First-principles data

compound; symmetry; case; functional; result
ZrMoP₂; No. 44; -; r2SCAN; "mean density of states in a window of roughly ±0.2 eV centred on EF 0.232 states/eV per atom; mean magnitude of the group velocity on the Fermi surface 2.768 10⁵ m/s"
Ta4Ti2N3; C2/m; -; PBEsol; mean density of states in a window of roughly ±0.2 eV centred on EF 0.314 states/eV per atom
Zr2Fe; I4/mcm; +1.5% uniaxial strain along [100]; SCAN; mean density of states in a window of roughly ±0.2 eV centred on EF 0.855 states/eV per atom
MnFe₂CoB₂; No. 8; -; r2SCAN; "mean density of states in a window of roughly ±0.2 eV centred on EF 0.510 states/eV per atom; spin polarisation in the vicinity of the Fermi level -52.09 %; maximum spin magnetic moment on a single atom 2.816 Bohr magnetons"
TaAl; No. 65; -; revTPSS; mean density of states in a window of roughly ±0.2 eV centred on EF 0.367 states/eV per atom
hafnium lead carbide MAX phase; -; -; PBE; mean density of states in a window of roughly ±0.2 eV centred on EF 0.382 states/eV per atom
TaFeB; No. 189; -; MS2; mean density of states in a window of roughly ±0.2 eV centred on EF 0.645 states/eV per atom
Pb₂Ge₂Se₃Te₃; No. 8; -; SCAN; mean density of states in a window of roughly ±0.2 eV centred on EF 0.442 states/eV per atom
LiRu3Si2; P6/mmm; on the lattice of YRu3Si2; SCAN; "mean density of states in a window of roughly ±0.2 eV centred on EF 0.681 states/eV per atom; spin polarisation in the vicinity of the Fermi level -29.48 %; maximum spin magnetic moment on a single atom 0.771 Bohr magnetons"
NbMoN₂; No. 187; +4.5% shear strain between [0001] and [1-100]; PBE; "mean density of states in a window of roughly ±0.2 eV centred on EF 0.416 states/eV per atom; elastic strain energy 16.81 meV per atom; shear stress component 11.39 GPa"
NaAlSi; No. 129; -; LDA; mean density of states in a window of roughly ±0.2 eV centred on EF 0.144 states/eV per atom
Pt2Ti2GeSi3; Pm; on the lattice of Pt2Ni2GeSi3; optB86b-vdW; mean density of states in a window of roughly ±0.2 eV centred on EF 0.526 states/eV per atom
Ni3Ag2CuSn2; Pmm2; -; PBEsol; mean density of states in a window of roughly ±0.2 eV centred on EF 0.511 states/eV per atom
WHfS2Te2; P-6m2; -2% biaxial strain in the (0001) plane; rev-vdW-DF2; "mean density of states in a window of roughly ±0.2 eV centred on EF 0.540 states/eV per atom; elastic strain energy 11.42 meV per atom"
L12 YIn₃; -; -; WC; "mean density of states in a window of roughly ±0.2 eV centred on EF 0.441 states/eV per atom; mean magnitude of the group velocity on the Fermi surface 7.316 10⁵ m/s"
FeCo₇; No. 35; +2% uniaxial strain along [010]; PBE; "mean density of states in a window of roughly ±0.2 eV centred on EF 0.912 states/eV per atom; spin polarisation in the vicinity of the Fermi level -67.53 %; maximum spin magnetic moment on a single atom 2.578 Bohr magnetons; elastic strain energy 4.373 meV per atom; uniaxial stress (tension positive) 6.274 GPa"